{"formula": "orthorhombic Hf2NZr", "sg": "Cmmm, orthorhombic", "case": "under uniaxial strain of +1.2% in the [010] direction", "xc": "HSE06", "DOS near EF (about ±0.2 eV) [states/eV per atom]": 0.313, "mean Fermi velocity ⟨vF⟩ [10⁵ m/s]": 5.124, "elastic strain energy [meV/atom]": 1.800, "σ (uniaxial, tension positive) [GPa]": 2.678}
{"formula": "monoclinic BiLaNa2Se4", "sg": "P2/m, monoclinic", "xc": "r²SCAN+SOC", "remark": "doubtful", "CBM effective mass [mₑ]": 0.37}
{"formula": "rhombohedral MgO6Sc2Sn", "sg": "R3, rhombohedral", "xc": "r2SCAN", "remark": "without LO-TO splitting", "maximum zone-center phonon frequency (no LO-TO splitting) [1/cm]": 650}
{"formula": "tetragonal ClCs2KO", "sg": "P4/mmm, tetragonal", "xc": "SevenNet-l3i5 (machine-learned potential)", "formation energy from the elements [eV per atom]": -1.3}
{"formula": "orthorhombic MoNbTi", "sg": "Imma, orthorhombic", "xc": "r²SCAN+SOC", "formation energy from the elements [eV per atom]": 0.1}
{"formula": "cubic O4Y2Zn", "sg": "Fd-3m, cubic", "xc": "PBEsol", "orientationally averaged electronic relative permittivity εr,∞": 4.274, "long-wavelength index of refraction (isotropic average)": 2.067, "ne − no": 0.000}
{"formula": "tetragonal CuRh2Sc", "sg": "P4/mmm, tetragonal", "xc": "HSE06", "incompressibility [GPa]": 168}
{"formula": "NaTlCdSe2", "sg": "C2/m", "case": "on the lattice of NaTlCdTe2", "xc": "TPSSh", "calculated lowest direct band-gap energy E_dir [eV]": 1.617}
{"formula": "rhombohedral B2In3P4Sb", "sg": "R3m, rhombohedral", "xc": "PBEsol", "remark": "without LO-TO splitting", "maximum zone-center phonon frequency (no LO-TO splitting) [1/cm]": 719}
{"formula": "rhombohedral Ba2BiInO6", "sg": "R-3, rhombohedral", "xc": "MACE-MPA-0 (machine-learned potential)", "wavenumber of the lowest-lying optical phonon at the Brillouin zone centre (negative if imaginary) [1/cm]": 24.88}
{"formula": "rhombohedral La2Sn2Te", "sg": "R-3m, rhombohedral", "xc": "PBEsol", "product of resistivity and electron mean free path along the c direction [10⁻¹⁶ Ω m²]": 66.01}
{"formula": "monoclinic HfSe3", "sg": "P2_1/m, monoclinic", "case": "under uniaxial strain of +1.5% in the [010] direction", "xc": "r²SCAN+D3(BJ)", "mean atomic volume [Å³/atom]": 24}